DFT results

Ba5Sr4 (I4/mmm) by PBEsol -> lowest optical phonon at the zone centre (negative if imaginary) 23.02 cm⁻¹
LaRhP (P63/mmc) by PBEsol -> lowest optical phonon at the zone centre (negative if imaginary) 12.01 cm⁻¹
LaCuO3 (Ama2) by MACE-MPA-0 (machine-learned potential) -> lowest optical phonon at the zone centre (negative if imaginary) 97.06 cm⁻¹
V6W5Mo (Immm) by PBEsol -> lowest optical phonon at the zone centre (negative if imaginary) 125.8 cm⁻¹
In₂BP₃ (I4̄m2) by PBEsol -> lowest optical phonon at the zone centre (negative if imaginary) 52.46 cm⁻¹
Hf3PdNi2Al3 (P-62m) by PET-OMat-S (machine-learned potential) -> lowest optical phonon at the zone centre (negative if imaginary) 89.50 cm⁻¹
ordered Zr₀.₅Ti₀.₅As (P6₃mc) by PBEsol -> lowest optical phonon at the zone centre (negative if imaginary) 103.0 cm⁻¹
AlPt₃Fe₂ (Cmmm) by PET-OMat-S (machine-learned potential) -> lowest optical phonon at the zone centre (negative if imaginary) 61.24 cm⁻¹
ZnBeGe₂As₄ (I4̄2m) by PBEsol -> lowest optical phonon at the zone centre (negative if imaginary) 78.22 cm⁻¹
Mg6Si2N (Fm-3m) by BEEF-vdW -> lowest optical phonon at the zone centre (negative if imaginary) 20.46 cm⁻¹
Ga₂BaSi₂ (Cmcm) by PBEsol -> lowest optical phonon at the zone centre (negative if imaginary) 64.33 cm⁻¹
ordered InP₀.₂As₀.₄Sb₀.₄ (Imm2) by PBEsol -> lowest optical phonon at the zone centre (negative if imaginary) 37.24 cm⁻¹
V3Cr (P4/mmm) by PET-OMat-S (machine-learned potential) -> lowest optical phonon at the zone centre (negative if imaginary) 142.8 cm⁻¹
Ga₂Co (I4/mmm) by MACE-MPA-0 (machine-learned potential) -> lowest optical phonon at the zone centre (negative if imaginary) 99.43 cm⁻¹
Al₅Ni₄Ru (P4/mmm) by MACE-MPA-0 (machine-learned potential) -> lowest optical phonon at the zone centre (negative if imaginary) 85.05 cm⁻¹
Al₅Ni₃PtIr (P4mm) by SevenNet-0 (machine-learned potential) -> lowest optical phonon at the zone centre (negative if imaginary) -26.22 cm⁻¹